{"compound": "HZO", "space_group": "Cmmm", "system": "Be_Hf defect", "method": "DD-RSH-CAM", "remark": "this charge state isn't settled", "d_min(Be–O), q = +2 [Å]": 1.58, "off-center distance of the Be dopant, charge state +2 [Å]": 0.85, "d_min(Be–O), q = +1 [Å]": 1.57, "off-center distance of the Be dopant, charge state +1 [Å]": 1.21, "d_min(Be–O), q = -2 [Å]": 1.59, "off-center distance of the Be dopant, charge state -2 [Å]": 1.08}
{"compound": "the gas-phase silylation AlCl3 + Si2Cl6 → Al(SiCl3)Cl2 + SiCl4", "method": "PW6B95-D3(BJ)//ωB97X-D3(BJ)", "remark": "not checked against measurements", "enthalpy change from reactants to products at 298 K [kJ/mol]": 53.7}